Computed values

With PET-MAD-S 1.6 (machine-learned potential), we obtain for niobium vanadium molybdenum silicide (Nb5VMo6Si4) [C2, monoclinic] a formation enthalpy of -0.4 eV per atom.
Calculations on a neutral sulfur-on-platinum antisite defect in platinum(IV) sulfide (PtS2) [Fd-3m, cubic] (24-atom cell, S-rich) with r²SCAN yield an E_form of 1.6 eV.
Calculations on the (111) surface of Mg2Sc6O [Fm-3m] (10.4 Å film) with r²SCAN yield a work function of 3.9 eV.
With r²SCAN, we obtain for a substitutional indium impurity at the cadmium site (site 1 of 3) in ordered Cd0.75Zn0.25Te [Pm, monoclinic] (1 in 12) (remark: doubtful: the moment doesn't fit the electron count, so bands are partly filled on this k-mesh) a net spin magnetization integrated over the cell of 0.750 Bohr magnetons and a largest single-site spin moment (m_max) of 0.162 Bohr magnetons.
With HSE06, we obtain for the Nb-Mo-Al compound Nb5Mo4Al [P4/mmm, tetragonal] (remark: doubtful: it includes the strain energy of another functional's geometry) a formation enthalpy of -0.2 eV per atom.
Calculations on ordered LaZn0.5Cd0.5Si [C2, monoclinic] with GGA-PBEsol yield a lattice parameter a of 6.063 Å, a b of 14.99 Å, a length of lattice vector c of 4.218 Å, a crystal density of 6.171 g/cm³, an average nearest-neighbour interatomic distance of 2.709 Å and a mean Zn–neighbor distance (3 nearest neighbors) of 2.412 Å.
With HISS, we obtain for body-centered tetragonal indium a calculated band gap of 0.0 eV. Experimentally, In (I4/mmm) has a band gap of 0 eV (a metal, no gap).
Calculations on the (100) facet of titanium ruthenium germanide (TiRu4Ge3) [I4/mmm, tetragonal] (4.2 Å film) with GGA-PBEsol yield a work function of 4.8 eV.